Simulation summary

cubic carbon (Fd-3m, no. 227), In on a lattice site (In_C), charge -1, no free-carrier scattering, 1e20 defects/cm³ / r²SCAN + T-matrix and Boltzmann transport (remark: this method missed its lab check on dopants that give free carriers) / mean phonon-defect scattering rate at 4 THz (mass perturbation only) 5.6 ns⁻¹ / mean phonon-defect scattering rate at 6 THz (mass perturbation only) 93 ns⁻¹ / mean phonon-defect scattering rate at 8 THz (mass perturbation only) 930 ns⁻¹ / mean phonon-defect scattering rate at 12 THz (mass perturbation only) 110 ns⁻¹ / mean phonon-defect scattering rate at 16 THz (mass perturbation only) 61 ns⁻¹ / mean phonon-defect scattering rate at 24 THz (mass perturbation only) 76 ns⁻¹
monoclinic gallium oxide, As substituting for O (As_O), threefold (two tetrahedral Ga neighbors) O site, charge +1, no free-carrier scattering, 1e20 defects/cm³ / HSE06 (partly with r²SCAN force constants) + T-matrix and Boltzmann transport (remark: the same calculation in r2SCAN missed its lab check on dopants that give free carriers) / mean phonon-defect scattering rate at 1.5 THz (mass perturbation only) 0.31 ns⁻¹ / mean phonon-defect scattering rate at 2 THz (mass perturbation only) 1.4 ns⁻¹ / mean phonon-defect scattering rate at 3 THz (mass perturbation only) 10 ns⁻¹ / mean phonon-defect scattering rate at 4 THz (mass perturbation only) 21 ns⁻¹ / mean phonon-defect scattering rate at 6 THz (mass perturbation only) 11 ns⁻¹
aluminum arsenide, Sn substituting for As (Sn_As), charge -1, no free-carrier scattering, 1e20 defects/cm³ / r²SCAN + T-matrix and Boltzmann transport (remark: this method missed its lab check on dopants that give free carriers) / mean phonon-defect scattering rate at 0.5 THz (mass perturbation only) 0.0055 ns⁻¹ / mean phonon-defect scattering rate at 1 THz (mass perturbation only) 0.11 ns⁻¹ / mean phonon-defect scattering rate at 1.5 THz (mass perturbation only) 0.80 ns⁻¹ / mean phonon-defect scattering rate at 2 THz (mass perturbation only) 5.1 ns⁻¹ / mean phonon-defect scattering rate at 3 THz (mass perturbation only) 24 ns⁻¹ / mean phonon-defect scattering rate at 4 THz (mass perturbation only) 15 ns⁻¹
β-silicon nitride, C substituting for N (C_N), 2c (on the threefold axis) N site, neutral, 1 unpaired electron, 1e20 defects/cm³ / HSE06 (partly with r²SCAN force constants) + T-matrix and Boltzmann transport (remark: the same calculation in r2SCAN missed its lab check; leaves out scattering by the defect's spin or reorientation; this method makes the pure crystal's conductivity far too high) / mean phonon-defect scattering rate at 2 THz (mass perturbation only) 0.00063 ns⁻¹ / mean phonon-defect scattering rate at 3 THz (mass perturbation only) 0.0043 ns⁻¹ / mean phonon-defect scattering rate at 4 THz (mass perturbation only) 0.0088 ns⁻¹ / mean phonon-defect scattering rate at 6 THz (mass perturbation only) 0.065 ns⁻¹ / mean phonon-defect scattering rate at 8 THz (mass perturbation only) 0.35 ns⁻¹ / mean phonon-defect scattering rate at 12 THz (mass perturbation only) 2.9 ns⁻¹
MgO (Fm-3m), Y on Mg's site, charge +1, no free-carrier scattering, 1e20 defects/cm³ / PBEsol (partly with r²SCAN force constants) + T-matrix and Boltzmann transport (remark: the same calculation in r2SCAN missed its lab check on dopants that give free carriers) / mean phonon-defect scattering rate at 2 THz (mass perturbation only) 0.99 ns⁻¹ / mean phonon-defect scattering rate at 3 THz (mass perturbation only) 9.2 ns⁻¹ / mean phonon-defect scattering rate at 4 THz (mass perturbation only) 94 ns⁻¹ / mean phonon-defect scattering rate at 6 THz (mass perturbation only) 99 ns⁻¹ / mean phonon-defect scattering rate at 8 THz (mass perturbation only) 28 ns⁻¹ / mean phonon-defect scattering rate at 12 THz (mass perturbation only) 19 ns⁻¹
diamond cubic Si (Fd-3m), Y on Si's site, charge -1, Y relaxed off the site, no free-carrier scattering, 1e20 defects/cm³ / PBEsol (partly with r²SCAN force constants) + T-matrix and Boltzmann transport (remark: the same calculation in r2SCAN missed its lab check on dopants that give free carriers; from a small supercell, whose images affect the defect strongly; rough, as it relaxed to another structure than r2SCAN's; that move may be an artifact of one k-point; rough, as its distortion may be an artifact of one k-point) / mean phonon-defect scattering rate at 1 THz (mass perturbation only) 0.17 ns⁻¹ / mean phonon-defect scattering rate at 1.5 THz (mass perturbation only) 1.2 ns⁻¹ / mean phonon-defect scattering rate at 2 THz (mass perturbation only) 6.1 ns⁻¹ / mean phonon-defect scattering rate at 3 THz (mass perturbation only) 140 ns⁻¹ / mean phonon-defect scattering rate at 4 THz (mass perturbation only) 54 ns⁻¹ / mean phonon-defect scattering rate at 6 THz (mass perturbation only) 41 ns⁻¹
rutile SnO2 (P42/mnm), Ca on Sn's site, charge -2, no free-carrier scattering, 1e20 defects/cm³ / PBEsol (partly with r²SCAN force constants) + T-matrix and Boltzmann transport (remark: the same calculation in r2SCAN missed its lab check on dopants that give free carriers) / mean phonon-defect scattering rate at 1.5 THz (mass perturbation only) 0.38 ns⁻¹ / mean phonon-defect scattering rate at 2 THz (mass perturbation only) 1.3 ns⁻¹ / mean phonon-defect scattering rate at 3 THz (mass perturbation only) 8.9 ns⁻¹ / mean phonon-defect scattering rate at 4 THz (mass perturbation only) 33 ns⁻¹ / mean phonon-defect scattering rate at 6 THz (mass perturbation only) 41 ns⁻¹ / mean phonon-defect scattering rate at 8 THz (mass perturbation only) 65 ns⁻¹
cubic indium oxide, Sr substituting for In (Sr_In), S6-symmetric In site, charge -1, no free-carrier scattering, 1e20 defects/cm³ / HSE06 (partly with r²SCAN force constants) + T-matrix and Boltzmann transport (remark: the same calculation in r2SCAN missed its lab check on dopants that give free carriers) / mean phonon-defect scattering rate at 0.5 THz (mass perturbation only) 0.00082 ns⁻¹ / mean phonon-defect scattering rate at 1 THz (mass perturbation only) 0.013 ns⁻¹ / mean phonon-defect scattering rate at 1.5 THz (mass perturbation only) 0.069 ns⁻¹ / mean phonon-defect scattering rate at 2 THz (mass perturbation only) 0.25 ns⁻¹ / mean phonon-defect scattering rate at 3 THz (mass perturbation only) 3.3 ns⁻¹ / mean phonon-defect scattering rate at 4 THz (mass perturbation only) 7.0 ns⁻¹
aluminum nitride, Zn substituting for Al (Zn_Al), charge -1, no free-carrier scattering, 1e20 defects/cm³ / HSE06 (partly with r²SCAN force constants) + T-matrix and Boltzmann transport (remark: the same calculation in r2SCAN missed its lab check on dopants that give free carriers) / mean phonon-defect scattering rate at 2 THz (mass perturbation only) 0.27 ns⁻¹ / mean phonon-defect scattering rate at 3 THz (mass perturbation only) 1.7 ns⁻¹ / mean phonon-defect scattering rate at 4 THz (mass perturbation only) 8.1 ns⁻¹ / mean phonon-defect scattering rate at 6 THz (mass perturbation only) 120 ns⁻¹ / mean phonon-defect scattering rate at 8 THz (mass perturbation only) 58 ns⁻¹ / mean phonon-defect scattering rate at 12 THz (mass perturbation only) 50 ns⁻¹
alpha-alumina (R-3c, no. 167), Re substituting for Al (Re_Al), charge +1, 3 unpaired electrons, no free-carrier scattering, 1e20 defects/cm³ / PBEsol (partly with r²SCAN force constants) + T-matrix and Boltzmann transport (remark: the same calculation in r2SCAN missed its lab check on dopants that give free carriers; leaves out scattering by the defect's spin or reorientation) / mean phonon-defect scattering rate at 2 THz (mass perturbation only) 5.2 ns⁻¹ / mean phonon-defect scattering rate at 3 THz (mass perturbation only) 97 ns⁻¹ / mean phonon-defect scattering rate at 4 THz (mass perturbation only) 500 ns⁻¹ / mean phonon-defect scattering rate at 6 THz (mass perturbation only) 75 ns⁻¹ / mean phonon-defect scattering rate at 8 THz (mass perturbation only) 66 ns⁻¹ / mean phonon-defect scattering rate at 12 THz (mass perturbation only) 39 ns⁻¹
zinc-blende Ge₀.₅Si₀.₅ (F-43m, no. 216), Pb substituting for Si (Pb_Si), ordered model, neutral, 1e20 defects/cm³ / PBEsol (partly with r²SCAN force constants) + T-matrix and Boltzmann transport (remark: the same calculation in r2SCAN missed its lab check; the real, disordered material conducts heat much less well) / mean phonon-defect scattering rate at 0.5 THz (mass perturbation only) 0.081 ns⁻¹ / mean phonon-defect scattering rate at 1 THz (mass perturbation only) 2.0 ns⁻¹ / mean phonon-defect scattering rate at 1.5 THz (mass perturbation only) 34 ns⁻¹ / mean phonon-defect scattering rate at 2 THz (mass perturbation only) 190 ns⁻¹ / mean phonon-defect scattering rate at 3 THz (mass perturbation only) 33 ns⁻¹ / mean phonon-defect scattering rate at 4 THz (mass perturbation only) 36 ns⁻¹
germanium, Se on a lattice site (Se_Ge), charge +1, 1 unpaired electron, no free-carrier scattering, 1e20 defects/cm³ / PBEsol (partly with r²SCAN force constants) + T-matrix and Boltzmann transport (remark: the same calculation in r2SCAN missed its lab check on dopants that give free carriers; leaves out scattering by the defect's spin or reorientation; from a small supercell, whose images affect the defect strongly; the host's gap nearly or wholly closes in this functional; sensitive to a small gap between the defect's levels) / mean phonon-defect scattering rate at 0.5 THz (mass perturbation only) 0.00011 ns⁻¹ / mean phonon-defect scattering rate at 1 THz (mass perturbation only) 0.0021 ns⁻¹ / mean phonon-defect scattering rate at 1.5 THz (mass perturbation only) 0.020 ns⁻¹ / mean phonon-defect scattering rate at 2 THz (mass perturbation only) 0.17 ns⁻¹ / mean phonon-defect scattering rate at 3 THz (mass perturbation only) 0.25 ns⁻¹ / mean phonon-defect scattering rate at 4 THz (mass perturbation only) 0.065 ns⁻¹
zinc-blende AlP (F-43m), Na on Al's site, charge -2, no free-carrier scattering, 1e20 defects/cm³ / r²SCAN + T-matrix and Boltzmann transport (remark: this method missed its lab check on dopants that give free carriers) / mean phonon-defect scattering rate at 1 THz (mass perturbation only) 0.00073 ns⁻¹ / mean phonon-defect scattering rate at 1.5 THz (mass perturbation only) 0.0040 ns⁻¹ / mean phonon-defect scattering rate at 2 THz (mass perturbation only) 0.015 ns⁻¹ / mean phonon-defect scattering rate at 3 THz (mass perturbation only) 0.12 ns⁻¹ / mean phonon-defect scattering rate at 4 THz (mass perturbation only) 0.69 ns⁻¹ / mean phonon-defect scattering rate at 6 THz (mass perturbation only) 1.6 ns⁻¹
indium arsenide, Ca substituting for In (Ca_In), charge -1, no free-carrier scattering, 1e20 defects/cm³ / r²SCAN + T-matrix and Boltzmann transport (remark: this method missed its lab check on dopants that give free carriers; the host's gap nearly or wholly closes in this functional) / mean phonon-defect scattering rate at 0.5 THz (mass perturbation only) 0.026 ns⁻¹ / mean phonon-defect scattering rate at 1 THz (mass perturbation only) 0.57 ns⁻¹ / mean phonon-defect scattering rate at 1.5 THz (mass perturbation only) 6.6 ns⁻¹ / mean phonon-defect scattering rate at 2 THz (mass perturbation only) 30 ns⁻¹
wurtzite beryllium oxide (P6₃mc, no. 186), Si substituting for Be (Si_Be), charge +2, no free-carrier scattering, 1e20 defects/cm³ / HSE06 (partly with r²SCAN force constants) + T-matrix and Boltzmann transport (remark: the same calculation in r2SCAN missed its lab check on dopants that give free carriers) / mean phonon-defect scattering rate at 3 THz (mass perturbation only) 0.24 ns⁻¹ / mean phonon-defect scattering rate at 4 THz (mass perturbation only) 0.89 ns⁻¹ / mean phonon-defect scattering rate at 6 THz (mass perturbation only) 7.4 ns⁻¹ / mean phonon-defect scattering rate at 8 THz (mass perturbation only) 51 ns⁻¹ / mean phonon-defect scattering rate at 12 THz (mass perturbation only) 51 ns⁻¹ / mean phonon-defect scattering rate at 16 THz (mass perturbation only) 74 ns⁻¹
4H-silicon carbide (P6₃mc, no. 186), Be substituting for Si (Be_Si), 4H polytype, hexagonal (h) Si site, charge -2, no free-carrier scattering, 1e20 defects/cm³ / HSE06 (partly with r²SCAN force constants) + T-matrix and Boltzmann transport (remark: the same calculation in r2SCAN missed its lab check on dopants that give free carriers; the change in the bonds probably reaches beyond the atoms calculated) / mean phonon-defect scattering rate at 2 THz (mass perturbation only) 0.032 ns⁻¹ / mean phonon-defect scattering rate at 3 THz (mass perturbation only) 0.16 ns⁻¹ / mean phonon-defect scattering rate at 4 THz (mass perturbation only) 0.49 ns⁻¹ / mean phonon-defect scattering rate at 6 THz (mass perturbation only) 2.6 ns⁻¹ / mean phonon-defect scattering rate at 8 THz (mass perturbation only) 9.2 ns⁻¹ / mean phonon-defect scattering rate at 12 THz (mass perturbation only) 63 ns⁻¹
gallium nitride, S substituting for N (S_N), charge +1, no free-carrier scattering, 1e20 defects/cm³ / PBEsol (partly with r²SCAN force constants) + T-matrix and Boltzmann transport (remark: the same calculation in r2SCAN missed its lab check on dopants that give free carriers) / mean phonon-defect scattering rate at 1 THz (mass perturbation only) 0.0032 ns⁻¹ / mean phonon-defect scattering rate at 1.5 THz (mass perturbation only) 0.016 ns⁻¹ / mean phonon-defect scattering rate at 2 THz (mass perturbation only) 0.053 ns⁻¹ / mean phonon-defect scattering rate at 3 THz (mass perturbation only) 0.29 ns⁻¹ / mean phonon-defect scattering rate at 4 THz (mass perturbation only) 1.4 ns⁻¹ / mean phonon-defect scattering rate at 6 THz (mass perturbation only) 1.3 ns⁻¹
cubic boron arsenide (F-43m, no. 216), C substituting for As (C_As), charge -1, no free-carrier scattering, 1e20 defects/cm³ / PBEsol (partly with r²SCAN force constants) + T-matrix and Boltzmann transport (remark: the same calculation in r2SCAN missed its lab check on dopants that give free carriers; from a small supercell, whose images affect the defect strongly) / mean phonon-defect scattering rate at 1.5 THz (mass perturbation only) 0.16 ns⁻¹ / mean phonon-defect scattering rate at 2 THz (mass perturbation only) 0.49 ns⁻¹ / mean phonon-defect scattering rate at 3 THz (mass perturbation only) 2.4 ns⁻¹ / mean phonon-defect scattering rate at 4 THz (mass perturbation only) 8.9 ns⁻¹ / mean phonon-defect scattering rate at 6 THz (mass perturbation only) 48 ns⁻¹ / mean phonon-defect scattering rate at 8 THz (mass perturbation only) 53 ns⁻¹
indium nitride, H substituting for N (H_N), charge +2, no free-carrier scattering, 1e20 defects/cm³ / HSE06 (partly with r²SCAN force constants) + T-matrix and Boltzmann transport (remark: the same calculation in r2SCAN missed its lab check on dopants that give free carriers; rough, as an atom is too loosely held to be harmonic) / mean phonon-defect scattering rate at 0.5 THz (mass perturbation only) 0.00022 ns⁻¹ / mean phonon-defect scattering rate at 1 THz (mass perturbation only) 0.0034 ns⁻¹ / mean phonon-defect scattering rate at 1.5 THz (mass perturbation only) 0.016 ns⁻¹ / mean phonon-defect scattering rate at 2 THz (mass perturbation only) 0.050 ns⁻¹ / mean phonon-defect scattering rate at 3 THz (mass perturbation only) 0.38 ns⁻¹ / mean phonon-defect scattering rate at 4 THz (mass perturbation only) 0.30 ns⁻¹
gallium arsenide, Er substituting for Ga (Er_Ga), neutral, 1e20 defects/cm³ / PBEsol (partly with r²SCAN force constants) + T-matrix and Boltzmann transport (remark: the same calculation in r2SCAN missed its lab check; from a small supercell, whose images affect the defect strongly) / mean phonon-defect scattering rate at 0.5 THz (mass perturbation only) 0.029 ns⁻¹ / mean phonon-defect scattering rate at 1 THz (mass perturbation only) 0.84 ns⁻¹ / mean phonon-defect scattering rate at 1.5 THz (mass perturbation only) 22 ns⁻¹ / mean phonon-defect scattering rate at 2 THz (mass perturbation only) 37 ns⁻¹ / mean phonon-defect scattering rate at 3 THz (mass perturbation only) 19 ns⁻¹ / mean phonon-defect scattering rate at 4 THz (mass perturbation only) 9.6 ns⁻¹
zinc oxide, Ge substituting for Zn (Ge_Zn), charge +2, no free-carrier scattering, 1e20 defects/cm³ / HSE06 (partly with r²SCAN force constants) + T-matrix and Boltzmann transport (remark: the same calculation in r2SCAN missed its lab check on dopants that give free carriers; the longest shear waves are probably too slow) / mean phonon-defect scattering rate at 0.5 THz (mass perturbation only) 0.00013 ns⁻¹ / mean phonon-defect scattering rate at 1 THz (mass perturbation only) 0.0021 ns⁻¹
ZnInGaO4 (R3m), P on In's site, ordered model, charge +2, no free-carrier scattering, 1e20 defects/cm³ / r²SCAN + T-matrix and Boltzmann transport (remark: this method missed its lab check on dopants that give free carriers; the real, disordered material conducts heat much less well) / mean phonon-defect scattering rate at 0.5 THz (mass perturbation only) 0.0080 ns⁻¹ / mean phonon-defect scattering rate at 1 THz (mass perturbation only) 0.12 ns⁻¹ / mean phonon-defect scattering rate at 1.5 THz (mass perturbation only) 0.59 ns⁻¹ / mean phonon-defect scattering rate at 2 THz (mass perturbation only) 1.3 ns⁻¹ / mean phonon-defect scattering rate at 3 THz (mass perturbation only) 12 ns⁻¹ / mean phonon-defect scattering rate at 4 THz (mass perturbation only) 23 ns⁻¹
gallium phosphide, Sb substituting for Ga (Sb_Ga), charge +2, no free-carrier scattering, 1e20 defects/cm³ / PBEsol (partly with r²SCAN force constants) + T-matrix and Boltzmann transport (remark: the same calculation in r2SCAN missed its lab check on dopants that give free carriers) / mean phonon-defect scattering rate at 0.5 THz (mass perturbation only) 0.0064 ns⁻¹ / mean phonon-defect scattering rate at 1 THz (mass perturbation only) 0.13 ns⁻¹ / mean phonon-defect scattering rate at 1.5 THz (mass perturbation only) 1.2 ns⁻¹ / mean phonon-defect scattering rate at 2 THz (mass perturbation only) 12 ns⁻¹ / mean phonon-defect scattering rate at 3 THz (mass perturbation only) 22 ns⁻¹
rutile germanium dioxide (P4₂/mnm, no. 136), Sn substituting for Ge (Sn_Ge), neutral, 1e20 defects/cm³ / HSE06 (partly with r²SCAN force constants) + T-matrix and Boltzmann transport (remark: the same calculation in r2SCAN missed its lab check) / mean phonon-defect scattering rate at 1.5 THz (mass perturbation only) 0.070 ns⁻¹ / mean phonon-defect scattering rate at 2 THz (mass perturbation only) 0.25 ns⁻¹ / mean phonon-defect scattering rate at 3 THz (mass perturbation only) 2.0 ns⁻¹ / mean phonon-defect scattering rate at 4 THz (mass perturbation only) 16 ns⁻¹ / mean phonon-defect scattering rate at 6 THz (mass perturbation only) 26 ns⁻¹ / mean phonon-defect scattering rate at 8 THz (mass perturbation only) 15 ns⁻¹
monoclinic HfO2 (P21/c), Al on Hf's site, charge +1, no free-carrier scattering, 1e20 defects/cm³ / PBEsol (partly with r²SCAN force constants) + T-matrix and Boltzmann transport (remark: the same calculation in r2SCAN missed its lab check on dopants that give free carriers; the host's anharmonic force constants fit less well than usual; rough, as a distortion around the defect is nearly unstable) / mean phonon-defect scattering rate at 1.5 THz (mass perturbation only) 0.76 ns⁻¹ / mean phonon-defect scattering rate at 2 THz (mass perturbation only) 2.3 ns⁻¹ / mean phonon-defect scattering rate at 3 THz (mass perturbation only) 12 ns⁻¹ / mean phonon-defect scattering rate at 4 THz (mass perturbation only) 38 ns⁻¹ / mean phonon-defect scattering rate at 6 THz (mass perturbation only) 51 ns⁻¹ / mean phonon-defect scattering rate at 8 THz (mass perturbation only) 19 ns⁻¹